## α-O (C2/m)
LDA results
remark: doubtful
hole conductivity effective mass (directional harmonic mean): 4.620 m_0